Task: estimate the PBEsol ΔSCF on r2SCAN+rVV10 geometries result for an N atom (in C2H6N; bonded to 2 C, and to 2 Ru of the surface) of the adsorbed product of the step Hf(NMe2)4 → Hf(NMe2)3* + NMe2* on pristine Ru(0001) (coverage 0.99 per nm²) (remark: not checked against measurements; the product may have lower forms).
Answer: vacuum-referenced N 1s binding-energy shift (work function of the adsorbate-free surface added) vs. N bonded to 2 C and Hf in gas-phase tetrakis(dimethylamino)hafnium 0.71 eV

Q: What does HSE06 ΔSCF on r2SCAN geometries give for a complex of Zr at the In position and N at the O position in bixbyite indium sesquioxide (charge 0, on the In site with 6 O at 2.13 to 2.23 Å, atom: N with 1 Zr at 2.07 Å and 3 In at 2.13 to 2.21 Å, part of the defect) (remark: such values missed their lab check)?
A: The N 1s BE shift referenced to the nitrogen-on-oxygen defect with charge -1 is 0.45 eV.

Q: What does HSE06 ΔSCF on r2SCAN+rVV10 geometries give for an N atom (in C9H24HfN3; bonded to 2 C and Hf; one of 2 alike) of the adsorbed product of the step O-H* + Hf(NEtMe)4 → O-Hf(NEtMe)3* + HNEtMe on hydroxylated monoclinic HfO2(001), with 7.6 bridging OH per nm² (coverage 0.95 per nm²) (remark: not checked against measurements; the product may have lower forms)?
A: The binding-energy offset of the N 1s photoemission line from that of N bonded to one Hf and 2 C in Hf(NMeEt)4 gas is -0.46 eV.

Task: estimate the r2SCAN ΔSCF on r2SCAN+rVV10 geometries result for an N atom (in C16H41HfN4; bonded to H, 2 C and Hf; donating an H bond to O) of reacted Hf(NEt2)4 (turned into C16H41HfN4 (with H from the slab, on O)) on α-cristobalite SiO2(101) with 4.9 Q³ silanols/nm² (coverage 0.61 per nm²) (remark: not checked against measurements; other products may be lower).
Answer: core-level N 1s binding-energy shift (relative to N bonded to 2 C and Hf in gaseous Hf(NEt2)4) 2.20 eV, initial-state part of the N 1s shift (relative to N bonded to 2 C and Hf in gaseous Hf(NEt2)4) 2.23 eV and final-state (screening) part of the N 1s shift (relative to N bonded to 2 C and Hf in gaseous Hf(NEt2)4) -0.03 eV

Q: What does PBEsol ΔSCF on HSE06 geometries give for an N atom (bonded to 2 Al at 1.90 to 1.92 Å and 2 Ga at 1.96 to 1.97 Å; 6.1 Å into the Al0.25Ga0.75N from the interface at the N face (000-1) of Al0.25Ga0.75N) in a stack of Al2O3 on Al0.25Ga0.75N(0001) (remark: atoms' shifts narrowly missed their lab check; one small model of the interface; the glass has partly ordered)?
A: The N 1s core-level shift with respect to the mean binding energy in the Al0.25Ga0.75N interior is -0.02 eV, the initial-state contribution to the N 1s core-level shift relative to the mean line inside the Al0.25Ga0.75N is -0.14 eV and the core-hole screening contribution to the N 1s shift with respect to the average line in the interior of the Al0.25Ga0.75N is 0.12 eV.

Q: What does r2SCAN ΔSCF on HSE06 geometries give for an N atom (bonded to 1 B at 1.53 Å and 2 Si at 1.70 to 1.72 Å; bonded to the added B; 2.1 Å into the amorphous Si4O5N2 from the interface) at a Si dangling bond (backed by two N and one O) with B in place of the Si (charge 0; 1.6 Å into the amorphous Si4O5N2 from the interface) in a stack of Si4O5N2-covered Si(001) (remark: atoms' shifts narrowly missed their lab check; one small model of the interface)?
A: The N 1s core-electron binding energy shift (ΔCEBE), zeroed at the interior average of the amorphous Si4O5N2 film without the defect is -0.17 eV.

Task: estimate the PBEsol ΔSCF on r2SCAN+rVV10 geometries result for an N atom (in C2H6N; bonded to 2 C, and to 2 Mo of the surface) of reacted Hf(NMe2)4 (split into C6H18HfN3 (on Mo and O) and C2H6N (on Mo)) on 0.5 ML O(3-fold hollow)/Mo(110)-(2×1) (coverage 0.89 per nm²) (remark: not checked against measurements; other products may be lower).
Answer: vacuum-referenced N 1s binding-energy shift (work function of the adsorbate-free surface added) vs. N bonded to 2 C and Hf in gas-phase tetrakis(dimethylamino)hafnium 0.49 eV

Task: estimate the r2SCAN ΔSCF result for B at the Ga position in wurtzite gallium(III) nitride (space group No. 186) (charge 0, atom: N with 1 B at 1.66 Å and 3 Ga at 2.00 Å, 1.7 Å from the defect) (remark: such values missed their lab check).
Answer: N 1s core-level shift relative to the perfect crystal 0.19 eV, initial-state term of ΔE_B(N 1s) (defective minus perfect crystal) 0.22 eV and core-hole screening component of the nitrogen 1s XPS chemical shift vs. the defect-free crystal -0.03 eV

Q: What does r2SCAN ΔSCF on HSE06 geometries give for an N atom (bonded to 1 Si at 1.90 Å and 3 Ga at 1.97 to 2.12 Å; 5.1 Å from the defect's centre; 0.6 Å into the Al0.25Ga0.75N from the interface at the N face (000-1) of Al0.25Ga0.75N) at an N vacancy (charge +1; 1.4 Å into the amorphous Si3N4 from the interface at the N face (000-1) of Al0.25Ga0.75N) in a stack of Si3N4 on polar-face Al0.25Ga0.75N (remark: atoms' shifts narrowly missed their lab check; one small model of the interface; atoms move off their sites)?
A: The N 1s XPS peak shift towards higher binding energy from the mean peak position inside defect-free Al0.25Ga0.75N is 0.96 eV.

Q: What does r2SCAN ΔSCF on r2SCAN+rVV10 geometries give for an N atom (bonded to C and W) of intact adsorbed W(NtBu)2(NMe2)2 on bare α-Al2O3(0001) (coverage 0.73 per nm²) (remark: not checked against measurements; less sure, as electrons probably drifted into a level that the hole pulls down)?
A: The core-level N 1s binding-energy shift (relative to N bonded to C and W in gaseous W(NtBu)2(NMe2)2) is 1.33 eV and the final-state (screening) part of the N 1s shift (relative to N bonded to C and W in gaseous W(NtBu)2(NMe2)2) is -0.99 eV.

Task: estimate the HSE06 ΔSCF on r2SCAN+rVV10 geometries result for an N atom (in C4H12NSi; bonded to H, C and Si; accepting an H bond from N) of the adsorbed product of the step N-H* + SiH2(NHtBu)2 → N-SiH2(NHtBu)* + tBuNH2 on β-Si3N4(0001) termination carrying 6.0 NH2 + 6.0 NH per nm² (coverage 0.67 per nm²) (remark: not checked against measurements; the product may have lower forms).
Answer: core-level N 1s binding-energy shift (relative to N bonded to H, C and Si in gaseous SiH2(NHtBu)2) -1.12 eV

Q: What does PBEsol ΔSCF on r2SCAN+rVV10 geometries give for an N atom (bonded to 3 Si, and to Ir of the surface) of intact adsorbed trisilylamine on Ir(111), with a quarter layer of O in fcc hollows (2×2) (coverage 0.98 per nm²) (remark: not checked against measurements; at best metastable, as a reacted form is lower)?
A: The E_B(N 1s) + Φ(adsorbate-free surface) − E_B(N 1s of N bonded to 3 Si in gas-phase SiH3(NSi2H6)) is -0.19 eV.

Q: What does HSE06 ΔSCF give for an N atom (bonded to 1 H at 1.01 Å and 2 Si at 1.71 to 1.75 Å; 5.1 Å from the defect's centre; 2.9 Å into the amorphous Si3N4 from the interface) at an N vacancy (charge 0; spin moment 1 μB; 5.8 Å into the amorphous Si3N4 from the interface) in a stack of Si3N4 with an overlayer of SiO2 (remark: atoms' shifts narrowly missed their lab check; one small model of the interface; the mean of any spin-split line; atoms move off their sites)?
A: The N 1s core-electron binding energy shift (ΔCEBE), zeroed at the interior average of the amorphous Si3N4 film without the defect is 0.51 eV.

Task: estimate the PBEsol ΔSCF on r2SCAN+rVV10 geometries result for an N atom (in N2, which has no bond to the surface; bonded to N; one of 2 alike) of reacted N2O (split into N2 (with no bond to the surface) and O (on Si)) on Si(100)-p(2×2) (clean, buckled dimers) (coverage 0.85 per nm²) (remark: not checked against measurements; other products may be lower; less sure, as electrons probably drifted into a level that the hole pulls down; a charge-transfer final state, so the main line may lie higher).
Answer: chemical shift ΔE_b of the nitrogen 1s binding energy relative to nitrogen bonded to nitrogen in N2O vapour -2.72 eV

Task: estimate the HSE06 ΔSCF on r2SCAN geometries result for B on Al's site next to a vacancy of N in wurtzite AlN (space group P63mc) (charge -1, atom: N with 1 B at 1.55 Å and 3 Al at 1.90 to 1.94 Å, 1.5 Å from the defect) (remark: such values missed their lab check).
Answer: N 1s core-level shift relative to the perfect crystal 0.02 eV

Task: estimate the PBEsol ΔSCF on r2SCAN+rVV10 geometries result for an N atom (bonded to H and 2 Si, and to Zr of the surface; donating an H bond to O) of intact adsorbed SiMe3(NHSiMe3) on clean m-ZrO2(-111) (coverage 0.75 per nm²) (remark: not checked against measurements; at best metastable, as a reacted form is lower).
Answer: core-level N 1s binding-energy shift (relative to N bonded to H and 2 Si in gaseous SiMe3(NHSiMe3)) 0.14 eV